[rev-vdW-DF2] SiCl4 adsorbed on Si-terminated tetragonal WSi2(112) precovered with 4.8 Cl per nm², 1.24 nm² cell: d_Cl–Si of the adsorbed species = 2.04 angstrom
[DD-PBE0 on HSE06 geometries] HfO₂ (space group Pca2₁, no. 29), carbon replacing oxygen paired with an oxygen vacancy (C_{O}–V_{O}), charge +1, spin 1/2, on the O site with 4 Hf at a mean 2.18 Å and the O site with 4 Hf at a mean 2.18 Å, about C1 symmetry, nucleus: Hf with 6 O at 2.06 to 2.25 Å and 1 C at 2.32 Å, 2.32 Å from the atom with the most spin (remark: this charge is never the stable one; the electron may be partly the host's own; the isotropic part lacks core polarization): isotropic hyperfine coupling constant of ¹⁷⁷Hf = 64.2 MHz, ¹⁷⁷Hf anisotropic hyperfine parameter b (A∥ = a + 2b) = 6.50 MHz
[r²SCAN+rVV10//rev-vdW-DF2] the reaction SiH3N(CH3)2* → SiH2N(CH3)2* + H* on Si-terminated CoSi2(111) precovered with 1.8 PF3 per nm², 1.12 nm² cell (remark: the same calculation in rev-vdW-DF2 missed its lab check on clean surfaces' barriers; any barrier to entering the layer is left out): transition-state energy referenced to the vapour-phase reactant = -0.57 eV
[DFT (PBEsol)] a single P adatom on Rh(110) (remark: the same calculation in r2SCAN+rVV10 missed its lab check on barriers): activation energy for adatom hopping along the easiest direction = 0.322 eV, hopping diffusion barrier E_hop along the next-easiest direction after the easiest = 1.265 eV